{"compound": "potassium selenide (K₂Se₃)", "space_group": "Cmc2₁", "system": "(221) surface", "method": "r²SCAN", "surface energy [J/m²]": 0.22}
{"compound": "TiSb₁₂O₂₀", "space_group": "I23", "system": "(211) surface", "method": "r²SCAN", "remark": "perhaps lowered by a distortion", "surface energy [J/m²]": 0.31}
{"compound": "chalcopyrite CdSiAs₂", "system": "(110) surface", "method": "r²SCAN", "surface energy [J/m²]": 0.62}
{"compound": "zirconium titanium nitride (Zr₅TiN₆)", "space_group": "P6₃/mcm", "system": "(11-21) surface", "method": "r²SCAN", "surface energy [J/m²]": 2.18}
{"compound": "AgCuGa₂Te₂Se₂", "space_group": "C2", "system": "(20-1) surface", "method": "r2SCAN+rVV10", "surface energy [J/m²]": 0.42}
{"compound": "holmium aluminum carbide (Ho₃AlC₃)", "space_group": "Pmma", "system": "(101) surface", "method": "r²SCAN", "remark": "perhaps lowered by a distortion", "surface energy [J/m²]": 1.31}
{"compound": "NiAl2O4", "space_group": "Imma", "system": "(013) surface", "method": "r2SCAN+U", "remark": "may be polar", "surface energy [J/m²]": 1.75}
{"compound": "tantalum aluminum carbide (Ta₃AlC₂)", "space_group": "P6₃/mmc", "system": "(20-21) surface", "method": "r²SCAN", "surface energy [J/m²]": 2.47}
{"compound": "scheelite-type BaMoO₄", "space_group": "I4₁/a", "system": "(114) surface", "method": "r²SCAN", "surface energy [J/m²]": 0.53}
{"compound": "C₇H₄OClF", "space_group": "P2₁/c", "system": "(210) surface", "method": "r2SCAN+rVV10", "surface energy [J/m²]": 0.16}
{"compound": "niobium iron phosphide (Nb₄FeP)", "space_group": "I422", "system": "(211) surface", "method": "r²SCAN", "surface energy [J/m²]": 2.40}
{"compound": "thorium silicide (Th₃Si₂)", "space_group": "P4/mbm", "system": "(310) surface", "method": "r²SCAN", "surface energy [J/m²]": 1.42}
{"compound": "Ca2AlCrO5", "space_group": "Ima2", "system": "(011) surface", "method": "r²SCAN", "remark": "may be polar", "surface energy [J/m²]": 1.64}
{"compound": "Ba₂SrTeO₆", "space_group": "R-3", "system": "(0001) surface", "method": "r²SCAN", "surface energy [J/m²]": 1.08}
{"compound": "pyrite-type OsS₂", "space_group": "Pa-3", "system": "(111) surface", "method": "r²SCAN", "surface energy [J/m²]": 1.82}
{"compound": "Li-W-Ru compound LiWRu₂", "space_group": "Fm-3m", "system": "(221) surface", "method": "r²SCAN", "surface energy [J/m²]": 2.67}
{"compound": "La3GdO", "space_group": "Pm-3m", "system": "(111) surface", "method": "r²SCAN", "surface energy [J/m²]": 0.82}
{"compound": "potassium sodium zinc oxide (KNaZn₃O₄)", "space_group": "Cm", "system": "(201) surface", "method": "r²SCAN", "surface energy [J/m²]": 0.66}
{"compound": "Y-Pt-Zn compound Y₂PtZn", "space_group": "P2₁/m", "system": "(20-1) surface", "method": "r²SCAN", "surface energy [J/m²]": 1.14}
{"compound": "Hf-Zn compound Hf₃Zn₅", "space_group": "Cmcm", "system": "(112) surface", "method": "r²SCAN", "surface energy [J/m²]": 1.86}
{"compound": "Pb2O3", "space_group": "P21/c", "system": "(10-1) surface", "method": "r²SCAN", "surface energy [J/m²]": 0.54}
{"compound": "radium bismuth oxide (Ra₃Bi₂O₆)", "space_group": "I4/mmm", "system": "(100) surface", "method": "r²SCAN", "surface energy [J/m²]": 0.40}
{"compound": "La5Ag3", "space_group": "P4/mmm", "system": "(103) surface", "method": "r²SCAN", "surface energy [J/m²]": 0.85}
{"compound": "Fe-Be compound FeBe₃", "space_group": "Pm-3m", "system": "(100) surface", "method": "r²SCAN", "surface energy [J/m²]": 2.78}
{"compound": "B₁₀F₁₂", "space_group": "I4₁/a", "system": "(114) surface", "method": "r2SCAN+rVV10", "surface energy [J/m²]": 0.16}
{"compound": "chalcopyrite CdGeP₂", "space_group": "I-42d", "system": "(116) surface", "method": "r2SCAN+rVV10", "surface energy [J/m²]": 0.92}
{"compound": "WFe₂ Laves phase", "system": "(10-11) surface", "method": "r²SCAN", "surface energy [J/m²]": 2.90}
{"compound": "zinc-blende BeSe", "space_group": "F-43m", "system": "(110) surface", "method": "r²SCAN", "surface energy [J/m²]": 0.57}
{"compound": "calcium yttrium oxide (CaY₂O₄)", "space_group": "Fd-3m", "system": "(100) surface, terminated at a different atomic plane", "method": "r²SCAN", "remark": "may be polar", "surface energy [J/m²]": 1.60}
{"compound": "beta-AgVO₃", "space_group": "Cm", "system": "(60-1) surface", "method": "r²SCAN", "surface energy [J/m²]": 0.47}
{"compound": "Zr4TaAl3", "space_group": "I4/mcm", "system": "(100) surface", "method": "r²SCAN", "surface energy [J/m²]": 2.06}
{"compound": "AcAgBi2", "space_group": "P4/nmm", "system": "(112) surface", "method": "r2SCAN+rVV10", "surface energy [J/m²]": 0.81}